Simulation summary

compound, symmetry, method, atomic volume [A^3/atom]
HfSiN2O, Cc, DFT-r2SCAN, 15.1
ordered Sn0.5Si0.5O2, Cmmm, DFT (LDA), 9.7